At the r2SCAN+rVV10 level, H2S on unpassivated amorphous HfO2 (coverage 0.84 per nm², reacted: split into SH (on Hf) and H (on O), 1 S-H bond opened) (remark: not checked against measurements; one small patch, and a learned potential made the glass; other products may be lower) shows a reactive chemisorption energy, gas-phase reference (negative = exothermic) of -2.12 eV. At the HSE06-D3//r2SCAN+rVV10 level, TaCl5/a-SiO2 (dried surface, strained exposed Si, 1.4 free OH nm⁻²) (coverage 0.69 per nm², reacted: its Ta on 1 O, 1 of its Cl on 1 Si, inserted into a surface bond, and in the surface 1 Si-O bond opened) (remark: the same calculation in r2SCAN+rVV10 missed its lab check; one small patch, and a learned potential made the glass; the surface is metastable, as it has a lower form; other products may be lower) shows a reactive chemisorption energy, gas-phase reference (negative = exothermic) of -2.27 eV. At the HSE06-D3//r2SCAN+rVV10 level, HI on the 2×1 Si(100) surface, each dimer half OH- and half H-terminated, with the OH ends all on one side of the row (coverage 0.85 per nm², reacted: split into I (on Si) and H (on Si), 1 I-H bond opened) (remark: not checked against measurements; other products may be lower) shows a reactive chemisorption energy, gas-phase reference (negative = exothermic) of -0.63 eV. According to rev-vdW-DF2//r2SCAN+rVV10, SiCl4 on GaN(0001) terminated by a 3:1 mix of NH2 and NH3 on the top Ga atoms (coverage 0.95 per nm², reacted: split into SiNH2Cl3 (with NH2 from the surface, unbound) and Cl (on Ga), 1 Si-Cl bond opened) (remark: not checked against measurements; the slab has an unscreened polarization field; other products may be lower) has a reactive chemisorption energy, gas-phase reference (negative = exothermic) of -1.47 eV.